Computed values

Crystal, Space group, System, Theory, Remark, Result
bare Ru(0001) surface, -, "band of the rock of CH3 bonded to N (mixed with the antisymmetric N-C stretch of CH3 bonded to N; the 2nd highest in wavenumber of 4 such; 10 modes per cell) at the reacting site after the step Hf(NMe2)4 → Hf(NMe2)3* + NMe2*, cell area 1.0 nm²", DFT-PBEsol, such values missed their lab check in r2SCAN+rVV10; the product may have lower forms, intensity-weighted band center in the harmonic approximation 1046 cm^-1
AlN(10-10) with all Al on-top sites singly occupied by NH2 and all N on-top sites by H, -, "band of the wag of NH2 bonded to Al (the lower in wavenumber of 2 such; 2 modes per cell) at the reacting site before the step N-H* + N-Hf(NH2)3* → (N)2Hf(NH2)2* + NH3 (earlier: HfCl4 binds at N-H and loses Cl as HCl, then NH3 replaces the grafted group's Cl with NH2, releasing HCl (three times)), cell area 0.9 nm²", r²SCAN+rVV10, -, intensity-weighted band center in the harmonic approximation 629 cm^-1
"hydroxylated α-Al2O3(0001), with 15.3 bridging OH per nm²", -, "loss peak (mostly the O-H stretch of hydrogen-bonded OH bonded to two Al) in the infrared difference spectrum (after less before, reacting groups only, field normal to the surface, 20 cm-1 line width) of the step O-H* + O-SiMe2(NMe2)* → (O)2SiMe2* + HNMe2 (earlier: SiMe2(NMe2)2 binds at O-H and loses NMe2 as HNMe2), 1.4 nm² cell", r²SCAN+rVV10, such values missed their lab check in r2SCAN+rVV10; the product may have lower forms, wave number (harmonic) 3156 cm^-1
a-SiO2 surface at a coverage of 4.1 OH/nm², -, "band of the antisymmetric Si-O stretch of O bonded to two Si (mixed with the rock of CH3 bonded to N; antisymmetric N-C stretch of CH3 bonded to N; one mode per cell) at the reacting site after the step O-H* + SiMe2(NMe2)2 → O-SiMe(NMe2)2* + CH4, cell area 1.5 nm²", r²SCAN+rVV10, "such values missed their lab check in r2SCAN+rVV10; one small patch, and a learned potential made the glass; the product may have lower forms", wave number (harmonic) 1155 cm^-1
wurtzite GaN, -, "beryllium atom occupying a gallium lattice site adjacent to a beryllium atom occupying a gallium lattice site, charge -1, Cs symmetry, local vibrational mode: the 4th highest of 9, in a phonon gap", DFT (r2SCAN), "its lab check passed, but had no case like this", wave number within the harmonic approximation 491 cm^-1; ν̃_harm (¹⁴N → ¹⁵N at an N 1.77 Å from the defect Be) 486 cm^-1
bare Ir(111), -, "band of the rock of CH3 bonded to C (mixed with the wag of CH2 bonded to C and Ir; the 2nd highest in wavenumber of 3 such; 2 modes per cell) at the reacting site after the step ZnEt* → Zn* + Et* (earlier: ZnEt2 dissociates at its bond to Et), 1.0 nm² cell", rev-vdW-DF2, such values missed their lab check in r2SCAN+rVV10; the product may have lower forms, intensity-weighted band center in the harmonic approximation 925 cm^-1
(2×1)-reconstructed Si(100) surface with each dimer atom capped by a single H, -, "band of the skeletal bend at CH bonded to two C and Hf (mixed with the antisymmetric Hf-C stretch of CH bonded to two C and Hf; skeletal bend at C bonded to three C and Hf; the 3rd highest in wavenumber of 3 such; one mode per cell) at the reacting site after the step Si-H* + Hf(MeCp)2Me(OMe) → Si-Hf(MeCp)2(OMe)* + CH4, cell area 1.2 nm²", DFT-PBEsol, the product may have lower forms, wave number (harmonic) 360 cm^-1
bare Mo(110) surface, -, "band of the Mo-O stretch of O bonded to C and three Mo (mixed with the skeletal bend at Mo bonded to 10 Mo and O; the lower in wavenumber of 2 such; one mode per cell) at the reacting site before the step OMe* + H* → MeOH (earlier: MeOH dissociates at a bond to H), cell area 1.1 nm²", r²SCAN+rVV10, such values missed their lab check in r2SCAN+rVV10, wave number (harmonic) 321 cm^-1; ν̃_harm with H replaced by ²H 308 cm^-1
a-HfO2 surface at a coverage of 6.7 OH/nm², -, "loss peak (mostly the O-H stretch of weakly hydrogen-bonded OH bonded to two Hf; the higher in wavenumber of 2 such) in the infrared difference spectrum (after less before, reacting groups only, field normal to the surface, 20 cm-1 line width) of the step O-HfCl3* + H2O → O-HfCl2(OH)* + HCl (earlier: HfCl4 binds at O-H and loses Cl as HCl), cell area 1.2 nm²", r²SCAN+rVV10, "such values missed their lab check in r2SCAN+rVV10; one small patch, and a learned potential made the glass; the product may have lower forms", wave number (harmonic) 3735 cm^-1
"β-Si3N4(0001) (NH2: 6.0 nm⁻², NH: 6.0 nm⁻²)", -, "band of the wag of NH2 bonded to Hf and Si (mixed with the twist of NH2 bonded to Hf and Si; the higher in wavenumber of 2 such; one mode per cell) at the reacting site before the step N-HfCl(NH2)2* + NH3 → N-Hf(NH2)3* + HCl (earlier: HfCl4 binds at N-H and loses Cl as HCl, then NH3 replaces the grafted group's Cl with NH2, releasing HCl (twice)), cell area 1.5 nm²", DFT-PBEsol, such values missed their lab check in r2SCAN+rVV10, wave number (harmonic) 933 cm^-1
cubic InP, F-43m, "phosphorus antisite on the indium site adjacent to a phosphorus antisite on the indium site, charge +2, Cs symmetry, local vibrational mode: the 7th highest of 12 found about its light atoms, mostly of atoms other than the defect's P and P, in a phonon gap", DFT (r2SCAN), "its lab check passed, but had no case like this; the defect has a further local mode, which wasn't calculated; further local modes may be missing; may depend on the cell's size and k-points", wave number within the harmonic approximation 264 cm^-1